Computed values

r2SCAN run on BaRh2Si (Pmmn, no. 59) finished: average interband ε₂ between 800 and 2500 nm = 27
r2SCAN run on Ni2RhPt (I4/mmm, no. 139) finished: average interband ε₂ between 800 and 2500 nm = 49